Crystal & Symmetry & System & Theory & Remark & E$_f$ [eV] \\
\hline
SrIr4Zn8 & C2/m & neutral N interstitial, 26-atom cell, from the pure elements & PET-OMat-S (machine-learned potential) & - & 1.48 \\
BaCaAu$_{10}$ & #47 & neutral Au-site vacancy (V$_{Au}$) (site 1 of 5), 24-atom simulation cell, with respect to the elemental phases & LDA & doubtful: it includes the strain energy of another functional's geometry & 1.12 \\
Pd$_{12}$Ag$_3$Ge & #123 & neutral Ge on the Pd site (Ge$_{Pd}$) (site 2 of 5), 32-atom simulation cell, with respect to the elemental phases & r2SCAN & - & -0.58 \\
ZnAl2Se4 & P-42m & neutral Al interstitial, 56-atom cell, from the pure elements & MACE-MPA-0 (machine-learned potential) & - & 1.77 \\